r²SCAN predicts that Sr2Pd3Sn5 in Ibam, no. 72 has a mean atoms-in-molecules (AIM) charge on Sr of 1.39 e, a mean atoms-in-molecules (AIM) charge on Pd of -0.89 e and a mean atoms-in-molecules (AIM) charge on Sn of -0.03 e.
r²SCAN predicts that UIrGe in Pnma has a mean atoms-in-molecules (AIM) charge on U of 1.58 e, a mean atoms-in-molecules (AIM) charge on Ir of -1.41 e and a mean atoms-in-molecules (AIM) charge on Ge of -0.18 e.
r2SCAN+U predicts that K6PuO6 in R-3, no. 148 has a mean atoms-in-molecules (AIM) charge on K of 0.81 e, a mean atoms-in-molecules (AIM) charge on Pu of 2.60 e and a mean atoms-in-molecules (AIM) charge on O of -1.25 e.
r2SCAN+rVV10 gives CsLi2SbS4 in I-42m, no. 121 a mean atoms-in-molecules (AIM) charge on Cs of 0.78 e, a mean atoms-in-molecules (AIM) charge on Li of 0.91 e, a mean atoms-in-molecules (AIM) charge on Sb of 1.68 e and a mean atoms-in-molecules (AIM) charge on S of -1.07 e.
r²SCAN predicts that La2Ru2In in C2/c has a mean atoms-in-molecules (AIM) charge on La of 1.20 e, a mean atoms-in-molecules (AIM) charge on Ru of -1.12 e and a mean atoms-in-molecules (AIM) charge on In of -0.16 e.
r²SCAN gives WFe5 in P4/mmm, no. 123 a mean atoms-in-molecules (AIM) charge on W of 0.23 e and a mean atoms-in-molecules (AIM) charge on Fe of -0.05 e.
r2SCAN+U predicts that UPu2F8 in C2/m has a mean atoms-in-molecules (AIM) charge on U of 2.40 e, a mean atoms-in-molecules (AIM) charge on Pu of 2.05 e and a mean atoms-in-molecules (AIM) charge on F of -0.81 e.
r2SCAN+U gives BiMn7O12 in C2/m, no. 12 a mean atoms-in-molecules (AIM) charge on Bi of 1.98 e, a mean atoms-in-molecules (AIM) charge on Mn of 1.81 e and a mean atoms-in-molecules (AIM) charge on O of -1.22 e.